Relaxed structures from a DFT study of CN adsorbed on Si-terminated IrSi(011) (axes b < a < c) precovered with 15.3 Si per nm²

They can include metastable forms and reference structures, such as a clean host or a free molecule. Learned potentials proposed many of the starting structures, and made any amorphous part.

A slab (CIr48NSi72), relaxed in rev-vdW-DF2 with the first 48 atoms held:
122
Lattice="13.176 0 0 -5.5698 11.9409 0 0 0 27.5" pbc="T T F"
Si 6.923 2.416 6
Si -0.296 2.818 6
Si 2.237 5.401 6
Si 8.194 5.803 6
Si -2.449 8.386 6
Si 3.507 8.788 6
Si 6.04 11.371 6
Si -1.179 11.774 6
Ir 0.398 0.6 6.788
Ir 4.62 2.107 6.788
Ir 8.888 3.585 6.788
Ir -0.066 5.092 6.788
Ir 4.201 6.571 6.788
Ir 8.423 8.078 6.788
Ir -0.485 9.556 6.788
Ir 3.737 11.063 6.788
Ir 6.696 0.194 7.05
Ir 10.963 1.672 7.05
Ir 2.009 3.179 7.05
Ir 6.277 4.657 7.05
Ir -2.677 6.164 7.05
Ir 1.59 7.643 7.05
Ir 5.812 9.15 7.05
Ir -3.096 10.628 7.05
Si 2.703 0.961 7.837
Si 8.66 1.364 7.837
Si 11.193 3.947 7.837
Si 3.973 4.349 7.837
Si 6.506 6.932 7.837
Si -0.713 7.334 7.837
Si 1.82 9.917 7.837
Si 7.777 10.319 7.837
Si 12.434 0.724 8.916
Si 5.215 1.126 8.916
Si 7.747 3.709 8.916
Si 0.528 4.111 8.916
Si 3.061 6.694 8.916
Si 9.018 7.096 8.916
Si -1.625 9.68 8.916
Si 4.331 10.082 8.916
Ir 10.131 0.415 9.704
Ir 1.222 1.894 9.704
Ir 5.444 3.401 9.704
Ir 9.712 4.879 9.704
Ir 0.758 6.386 9.704
Ir 5.025 7.864 9.704
Ir -3.929 9.371 9.704
Ir 0.339 10.849 9.704
Ir -1.366 2.994 9.916
Ir 3.321 0.023 10.025
Ir 7.526 1.504 9.997
Ir 2.821 4.488 9.96
Ir 7.103 5.97 10.039
Ir -1.83 7.484 10.001
Ir 2.43 8.951 9.966
Ir 6.651 10.459 9.956
Si 9.514 2.669 10.644
Si 3.478 2.326 10.71
Si 7.312 8.261 10.722
Si 0.181 8.604 10.726
Si -4.547 11.611 10.734
Si -1.161 5.244 10.757
Si 4.807 5.619 10.759
Si 2.615 11.22 10.769
Si 0.151 2.088 11.801
Si 8.526 4.979 11.813
Si 1.371 5.506 11.844
Si 3.909 8.006 11.821
Si -0.802 10.996 11.848
Si 5.166 11.33 11.788
Si 6.006 2.467 11.858
Si -3.348 8.365 11.853
Ir 11.015 1.689 12.401
Ir -2.694 6.136 12.601
Ir 5.863 9.188 12.602
Ir 6.724 0.221 12.687
Ir 4.056 1.247 12.748
Ir 8.299 2.681 12.724
Ir 1.655 7.759 12.747
Ir -3.094 10.638 12.665
Ir 2.013 3.318 12.798
Ir 3.657 5.795 12.834
Ir 7.866 7.188 12.825
Ir -1.069 8.693 12.766
Ir 6.263 4.714 12.877
Ir 3.268 10.248 12.904
Ir 7.459 11.72 12.853
Ir -0.602 4.346 13.011
Si 10.321 3.731 13.536
Si 9.162 0.562 13.564
Si 4.338 3.518 13.635
Si 8.178 9.491 13.623
Si 0.869 9.973 13.588
Si 1.8 0.957 13.651
Si -0.366 6.617 13.673
Si 5.581 6.986 13.667
Si 12.042 1.289 14.61
Si 7.868 4.137 14.724
Si 0.511 3.102 14.793
Si 9.531 5.896 14.816
Si 4.971 9.254 14.852
Si 1.911 6.762 14.979
Si 6.543 0.401 15.112
Si 2.426 4.427 15.08
Si 2.631 8.983 15.101
Si -2.85 10.291 15.057
Si 4.528 1.533 15.216
Si 6.655 10.88 15.222
Si -0.935 8.95 15.282
Si 8.381 1.887 15.413
Si 5.832 5.021 15.395
Si 7.907 7.495 15.36
Si -1.465 4.934 15.484
Si 2.566 0.526 15.831
Si 10.614 2.798 15.849
Si -0.182 6.838 16.18
Si 5.705 7.247 16.2
Si 8.406 9.592 16.214
Si 0.895 10.207 16.179
Si 4.243 3.603 16.334
C 1.715 0.911 17.429
N 1.126 1.189 18.398

A slab (CIr48NSi72), relaxed in rev-vdW-DF2 with the first 48 atoms held:
122
Lattice="13.176 0 0 -5.5698 11.9409 0 0 0 27.5" pbc="T T F"
Si 6.923 2.416 6
Si -0.296 2.818 6
Si 2.237 5.401 6
Si 8.194 5.803 6
Si -2.449 8.386 6
Si 3.507 8.788 6
Si 6.04 11.371 6
Si -1.179 11.774 6
Ir 0.398 0.6 6.788
Ir 4.62 2.107 6.788
Ir 8.888 3.585 6.788
Ir -0.066 5.092 6.788
Ir 4.201 6.571 6.788
Ir 8.423 8.078 6.788
Ir -0.485 9.556 6.788
Ir 3.737 11.063 6.788
Ir 6.696 0.194 7.05
Ir 10.963 1.672 7.05
Ir 2.009 3.179 7.05
Ir 6.277 4.657 7.05
Ir -2.677 6.164 7.05
Ir 1.59 7.643 7.05
Ir 5.812 9.15 7.05
Ir -3.096 10.628 7.05
Si 2.703 0.961 7.837
Si 8.66 1.364 7.837
Si 11.193 3.947 7.837
Si 3.973 4.349 7.837
Si 6.506 6.932 7.837
Si -0.713 7.334 7.837
Si 1.82 9.917 7.837
Si 7.777 10.319 7.837
Si 12.434 0.724 8.916
Si 5.215 1.126 8.916
Si 7.747 3.709 8.916
Si 0.528 4.111 8.916
Si 3.061 6.694 8.916
Si 9.018 7.096 8.916
Si -1.625 9.68 8.916
Si 4.331 10.082 8.916
Ir 10.131 0.415 9.704
Ir 1.222 1.894 9.704
Ir 5.444 3.401 9.704
Ir 9.712 4.879 9.704
Ir 0.758 6.386 9.704
Ir 5.025 7.864 9.704
Ir -3.929 9.371 9.704
Ir 0.339 10.849 9.704
Ir -1.37 2.991 9.917
Ir 3.323 0.029 10.029
Ir 7.53 1.511 10.017
Ir 2.821 4.482 9.969
Ir 7.1 5.971 10.034
Ir -1.822 7.492 9.991
Ir 2.434 8.951 9.976
Ir 6.648 10.459 9.959
Si 3.495 2.316 10.746
Si 9.519 2.661 10.657
Si 7.299 8.271 10.722
Si 0.184 8.604 10.737
Si -4.548 11.615 10.724
Si -1.141 5.243 10.751
Si 4.807 5.621 10.756
Si 2.608 11.227 10.769
Si 0.151 2.104 11.793
Si 8.522 4.999 11.798
Si 3.93 8.012 11.834
Si -3.341 8.391 11.823
Si 5.17 11.344 11.789
Si 6.037 2.47 11.867
Si 1.363 5.507 11.852
Si -0.779 11.022 11.853
Ir 11.032 1.701 12.463
Ir -2.673 6.18 12.543
Ir -3.086 10.632 12.637
Ir 6.734 0.244 12.729
Ir 5.867 9.209 12.659
Ir 4.069 1.277 12.833
Ir 8.36 2.683 12.789
Ir 2.029 3.314 12.82
Ir 3.678 5.789 12.833
Ir 7.873 7.195 12.796
Ir 1.665 7.751 12.764
Ir -1.051 8.718 12.784
Ir 7.471 11.714 12.844
Ir 6.3 4.708 12.889
Ir 3.258 10.242 12.876
Ir -0.587 4.352 12.997
Si 10.325 3.882 13.381
Si 9.181 0.53 13.577
Si 1.763 0.991 13.597
Si 8.202 9.485 13.613
Si 0.882 9.98 13.604
Si 4.364 3.546 13.664
Si -0.386 6.615 13.685
Si 5.603 6.973 13.674
Si 12.078 1.254 14.621
Si 0.502 3.123 14.821
Si 7.929 4.141 14.752
Si 9.659 5.85 14.815
Si 5.022 9.17 14.928
Si 1.896 6.733 14.992
Si -2.755 10.202 15.004
Si 2.455 4.417 15.087
Si 2.673 8.944 15.071
Si 6.653 0.389 15.169
Si 6.702 10.819 15.219
Si 4.681 1.575 15.266
Si 8 7.456 15.313
Si -0.864 8.879 15.336
Si 8.48 1.881 15.443
Si 5.884 5.011 15.406
Si -1.528 4.617 15.55
Si 2.723 0.477 15.657
Si 10.716 2.433 16.167
Si -0.23 6.696 16.153
Si 5.827 7.212 16.232
Si 8.496 9.551 16.188
Si 0.966 10.169 16.187
Si 4.282 3.624 16.36
C 10.952 1.818 17.892
N 11.118 1.414 18.975

A slab (CIr48NSi72), relaxed in rev-vdW-DF2 with the first 48 atoms held:
122
Lattice="13.176 0 0 -5.5698 11.9409 0 0 0 27.5" pbc="T T F"
Si 6.923 2.416 6
Si -0.296 2.818 6
Si 2.237 5.401 6
Si 8.194 5.803 6
Si -2.449 8.386 6
Si 3.507 8.788 6
Si 6.04 11.371 6
Si -1.179 11.774 6
Ir 0.398 0.6 6.788
Ir 4.62 2.107 6.788
Ir 8.888 3.585 6.788
Ir -0.066 5.092 6.788
Ir 4.201 6.571 6.788
Ir 8.423 8.078 6.788
Ir -0.485 9.556 6.788
Ir 3.737 11.063 6.788
Ir 6.696 0.194 7.05
Ir 10.963 1.672 7.05
Ir 2.009 3.179 7.05
Ir 6.277 4.657 7.05
Ir -2.677 6.164 7.05
Ir 1.59 7.643 7.05
Ir 5.812 9.15 7.05
Ir -3.096 10.628 7.05
Si 2.703 0.961 7.837
Si 8.66 1.364 7.837
Si 11.193 3.947 7.837
Si 3.973 4.349 7.837
Si 6.506 6.932 7.837
Si -0.713 7.334 7.837
Si 1.82 9.917 7.837
Si 7.777 10.319 7.837
Si 12.434 0.724 8.916
Si 5.215 1.126 8.916
Si 7.747 3.709 8.916
Si 0.528 4.111 8.916
Si 3.061 6.694 8.916
Si 9.018 7.096 8.916
Si -1.625 9.68 8.916
Si 4.331 10.082 8.916
Ir 10.131 0.415 9.704
Ir 1.222 1.894 9.704
Ir 5.444 3.401 9.704
Ir 9.712 4.879 9.704
Ir 0.758 6.386 9.704
Ir 5.025 7.864 9.704
Ir -3.929 9.371 9.704
Ir 0.339 10.849 9.704
Ir 2.829 4.492 9.921
Ir 3.318 0.013 10.004
Ir 7.534 1.508 10.004
Ir -1.359 2.998 9.997
Ir 7.101 5.965 10.029
Ir -1.842 7.493 10.01
Ir 2.432 8.944 9.957
Ir 6.648 10.471 9.958
Si 3.484 2.319 10.695
Si 9.525 2.646 10.691
Si -1.185 5.297 10.687
Si 7.301 8.268 10.702
Si 0.183 8.6 10.711
Si -4.558 11.611 10.742
Si 4.799 5.619 10.76
Si 2.625 11.209 10.755
Si 0.131 1.995 11.839
Si 6.027 2.466 11.849
Si 8.52 4.978 11.811
Si 1.357 5.445 11.826
Si 3.908 7.998 11.82
Si -3.358 8.335 11.85
Si -0.807 10.935 11.821
Si 5.17 11.377 11.821
Ir 10.946 1.689 12.619
Ir 2.095 3.232 12.643
Ir 5.866 9.197 12.592
Ir -3.115 10.631 12.582
Ir 6.696 0.174 12.678
Ir 4.107 1.195 12.703
Ir -0.583 4.148 12.714
Ir -2.683 6.122 12.683
Ir 1.628 7.709 12.709
Ir -1.087 8.657 12.732
Ir 8.264 2.689 12.764
Ir 3.645 5.792 12.844
Ir 7.863 7.174 12.773
Ir 6.247 4.721 12.875
Ir 3.256 10.21 12.897
Ir 7.452 11.74 12.908
Si 9.056 0.519 13.527
Si 10.319 3.855 13.476
Si 4.337 3.479 13.609
Si -0.413 6.481 13.601
Si 5.588 6.995 13.647
Si 8.193 9.479 13.622
Si 0.865 9.906 13.569
Si 1.878 0.985 13.662
Si 7.824 4.185 14.761
Si 4.994 9.28 14.841
Si 12.538 1.198 14.877
Si 2.238 4.264 14.914
Si 1.963 6.703 14.917
Si -0.035 3.591 14.997
Si 9.657 5.798 14.971
Si -2.83 10.429 15.006
Si 6.442 0.341 15.084
Si 10.418 2.088 15.118
Si 2.651 8.946 15.098
Si 4.395 1.448 15.216
Si -0.953 9.019 15.227
Si 7.984 7.425 15.279
Si 6.765 10.806 15.322
Si 5.738 5.028 15.376
Si 8.107 1.943 15.47
Si 2.346 0.615 15.984
Si -0.188 6.875 15.993
Si 4.106 3.571 16.208
Si -1.579 5.02 16.226
Si 5.77 7.266 16.156
Si 8.539 9.488 16.181
Si 0.904 10.176 16.171
C -2.048 4.466 17.927
N 10.771 4.043 18.954

A slab (CIr48NSi72), relaxed in rev-vdW-DF2 with the first 48 atoms held:
122
Lattice="13.176 0 0 -5.5698 11.9409 0 0 0 27.5" pbc="T T F"
Si 6.923 2.416 6
Si -0.296 2.818 6
Si 2.237 5.401 6
Si 8.194 5.803 6
Si -2.449 8.386 6
Si 3.507 8.788 6
Si 6.04 11.371 6
Si -1.179 11.774 6
Ir 0.398 0.6 6.788
Ir 4.62 2.107 6.788
Ir 8.888 3.585 6.788
Ir -0.066 5.092 6.788
Ir 4.201 6.571 6.788
Ir 8.423 8.078 6.788
Ir -0.485 9.556 6.788
Ir 3.737 11.063 6.788
Ir 6.696 0.194 7.05
Ir 10.963 1.672 7.05
Ir 2.009 3.179 7.05
Ir 6.277 4.657 7.05
Ir -2.677 6.164 7.05
Ir 1.59 7.643 7.05
Ir 5.812 9.15 7.05
Ir -3.096 10.628 7.05
Si 2.703 0.961 7.837
Si 8.66 1.364 7.837
Si 11.193 3.947 7.837
Si 3.973 4.349 7.837
Si 6.506 6.932 7.837
Si -0.713 7.334 7.837
Si 1.82 9.917 7.837
Si 7.777 10.319 7.837
Si 12.434 0.724 8.916
Si 5.215 1.126 8.916
Si 7.747 3.709 8.916
Si 0.528 4.111 8.916
Si 3.061 6.694 8.916
Si 9.018 7.096 8.916
Si -1.625 9.68 8.916
Si 4.331 10.082 8.916
Ir 10.131 0.415 9.704
Ir 1.222 1.894 9.704
Ir 5.444 3.401 9.704
Ir 9.712 4.879 9.704
Ir 0.758 6.386 9.704
Ir 5.025 7.864 9.704
Ir -3.929 9.371 9.704
Ir 0.339 10.849 9.704
Ir -1.37 2.992 9.918
Ir 3.323 0.03 10.028
Ir 7.531 1.512 10.018
Ir 2.822 4.482 9.968
Ir 7.1 5.972 10.035
Ir -1.822 7.491 9.991
Ir 2.433 8.952 9.975
Ir 6.65 10.461 9.96
Si 3.494 2.317 10.746
Si 9.52 2.662 10.658
Si 7.301 8.271 10.72
Si 0.183 8.604 10.737
Si -4.547 11.616 10.723
Si -1.142 5.243 10.753
Si 4.807 5.62 10.757
Si 2.609 11.227 10.771
Si 0.151 2.107 11.793
Si 8.523 4.998 11.799
Si 3.927 8.012 11.832
Si -3.34 8.39 11.823
Si 5.17 11.348 11.79
Si 6.037 2.471 11.867
Si 1.362 5.507 11.852
Si -0.778 11.023 11.853
Ir 11.033 1.704 12.469
Ir -2.673 6.18 12.544
Ir 5.866 9.207 12.649
Ir -3.086 10.634 12.634
Ir 6.733 0.244 12.731
Ir 4.071 1.279 12.834
Ir 8.357 2.684 12.79
Ir 2.03 3.315 12.819
Ir 3.676 5.791 12.835
Ir 7.874 7.197 12.798
Ir 1.664 7.753 12.76
Ir -1.052 8.718 12.783
Ir 7.47 11.713 12.845
Ir 6.299 4.711 12.89
Ir 3.261 10.244 12.881
Ir -0.587 4.354 13.004
Si 10.325 3.881 13.391
Si 9.182 0.533 13.578
Si 1.764 0.992 13.597
Si 8.201 9.487 13.612
Si 0.883 9.98 13.604
Si 4.365 3.547 13.664
Si -0.384 6.618 13.687
Si 5.602 6.976 13.671
Si 12.089 1.251 14.621
Si 0.506 3.125 14.822
Si 7.932 4.147 14.751
Si 9.659 5.857 14.816
Si 5.022 9.185 14.916
Si 1.901 6.737 14.988
Si -2.751 10.201 15.002
Si 2.456 4.42 15.087
Si 2.674 8.949 15.076
Si 6.658 0.393 15.17
Si 6.708 10.826 15.227
Si 4.685 1.578 15.267
Si 7.998 7.46 15.314
Si -0.86 8.88 15.336
Si 8.481 1.888 15.44
Si 5.888 5.017 15.406
Si -1.523 4.627 15.55
Si 2.73 0.476 15.654
Si 10.726 2.442 16.155
Si -0.222 6.7 16.155
Si 5.821 7.222 16.225
Si 8.501 9.553 16.188
Si 0.966 10.172 16.19
Si 4.285 3.629 16.357
N 10.93 1.907 17.813
C 11.124 1.516 18.915
